Simulation summary

1. PbV2O6 [C222]: HSE Γ-point frequency of the computational cell's topmost phonon branch 1015 cm⁻¹
2. Ba2ZnCd3O6 [C2]: GGA-PBEsol Γ-point frequency of the computational cell's topmost phonon branch 552.1 cm⁻¹
3. TeO2F2 [P4/mmm]: r2SCAN+rVV10 Γ-point frequency of the computational cell's topmost phonon branch 982.4 cm⁻¹
4. LuSbO4 [C2/c]: revPBE0+SOC Γ-point frequency of the computational cell's topmost phonon branch 754.2 cm⁻¹
5. Ca2Ti2SnSiO10 [C2]: GGA-PBEsol Γ-point frequency of the computational cell's topmost phonon branch 910.0 cm⁻¹
6. MgVO2 [C2/m], +1% uniaxial strain along [100]: r²SCAN Γ-point frequency of the computational cell's topmost phonon branch 569.0 cm⁻¹, maximum spin magnetic moment on a single atom 2.291 Bohr magnetons, strain energy E_s 0.775 meV/atom, axial stress under uniaxial loading (tensile positive) 2.577 GPa
7. gallium(III) phosphide [P42/mnm]: GGA-PBEsol Γ-point frequency of the computational cell's topmost phonon branch 394.9 cm⁻¹
8. LiAg2Al3Te6 [P31m]: WC Γ-point frequency of the computational cell's topmost phonon branch 339.5 cm⁻¹, ΔE_mix vs. P3m1 AgAlTe2 and P3m1 LiAlTe2 -2.38 meV/atom
9. tetragonal WO3 [P4/ncc], -1% biaxial strain in the (001) plane: GGA-PBEsol Γ-point frequency of the computational cell's topmost phonon branch 1059 cm⁻¹, strain energy E_s 1.183 meV/atom, mean in-plane normal stress in the tension-positive convention -1.435 GPa
10. Sn4S3Se [C2/m]: PET-OMat-S (machine-learned potential) Γ-point frequency of the computational cell's topmost phonon branch 194.1 cm⁻¹
11. germanium ditelluride [Pbcn]: r²SCAN Γ-point frequency of the computational cell's topmost phonon branch 161.0 cm⁻¹
12. RuCd2 [I4/mcm], on the lattice of RuSn2: PET-OMat-S (machine-learned potential) Γ-point frequency of the computational cell's topmost phonon branch 248.2 cm⁻¹
13. Zr2InC [Cm]: MACE-MPA-0 (machine-learned potential) Γ-point frequency of the computational cell's topmost phonon branch 528.3 cm⁻¹
14. Cu6AsN [Fm-3m]: GGA-PBEsol Γ-point frequency of the computational cell's topmost phonon branch 632.2 cm⁻¹
15. BaSrO2 [P4/mmm]: r²SCAN Γ-point frequency of the computational cell's topmost phonon branch 378.7 cm⁻¹
16. B1 indium(III) nitride: PET-OMat-S (machine-learned potential) Γ-point frequency of the computational cell's topmost phonon branch 453.2 cm⁻¹
17. Ca2N2H [C2/c]: PET-OMat-S (machine-learned potential) Γ-point frequency of the computational cell's topmost phonon branch 1260 cm⁻¹
18. Mo2WN6 [C222]: MACE-MPA-0 (machine-learned potential) Γ-point frequency of the computational cell's topmost phonon branch 1028 cm⁻¹, ΔE_mix vs. P6422 WN2 and P6422 MoN2 4.903 meV/atom
19. Al2Si2O7 [C2/m]: HSE Γ-point frequency of the computational cell's topmost phonon branch 1272 cm⁻¹
20. RaSe2 [C2/c]: r²SCAN Γ-point frequency of the computational cell's topmost phonon branch 246.6 cm⁻¹
21. Mg2TeS [P-4m2]: r²SCAN Γ-point frequency of the computational cell's topmost phonon branch 321.4 cm⁻¹, ΔE_mix vs. F-43m MgTe and F-43m MgS 54.12 meV/atom
22. rubidium tetrafluoroaurate(III) [Immm]: GGA-PBEsol Γ-point frequency of the computational cell's topmost phonon branch 585.2 cm⁻¹
23. SrAgO2 [C2/m]: GGA-PBEsol Γ-point frequency of the computational cell's topmost phonon branch 524.9 cm⁻¹
24. In4AlN3Sb2 [Cm]: PET-OMat-S (machine-learned potential) Γ-point frequency of the computational cell's topmost phonon branch 702.5 cm⁻¹
25. Cd2Mg2HgZnS6 [Cm]: HSE Γ-point frequency of the computational cell's topmost phonon branch 371.2 cm⁻¹, ΔE_mix vs. Cm Cd2Hg3ZnS6 and Cm Cd2Mg3ZnS6 -1.792 meV/atom
26. Li3VS3Se [R3m]: MACE-MPA-0 (machine-learned potential) Γ-point frequency of the computational cell's topmost phonon branch 490.9 cm⁻¹
27. NaLi2N9 [C2/m]: GGA-PBEsol Γ-point frequency of the computational cell's topmost phonon branch 2190 cm⁻¹, ΔE_mix vs. R-3m NaN3 and R-3m LiN3 8.190 meV/atom
28. KNaCu2TeSe [C2/m]: HSE Γ-point frequency of the computational cell's topmost phonon branch 201.6 cm⁻¹, ΔE_mix vs. P-3m1 KNaCu2Te2 and P-3m1 KNaCu2Se2 9.086 meV/atom
29. Rb2KInI4 [P2/m]: r²SCAN Γ-point frequency of the computational cell's topmost phonon branch 109.0 cm⁻¹
30. K5ClI4 [Immm]: MACE-MPA-0 (machine-learned potential) Γ-point frequency of the computational cell's topmost phonon branch 148.7 cm⁻¹
31. TaTi2Ni6Al3 [Immm]: EAM (force field) Γ-point frequency of the computational cell's topmost phonon branch 305.5 cm⁻¹, ΔE_mix vs. Fm-3m TiNi2Al and Fm-3m TaNi2Al -17.51 meV/atom
32. Rb2NaInICl3 [Pm]: r²SCAN Γ-point frequency of the computational cell's topmost phonon branch 174.8 cm⁻¹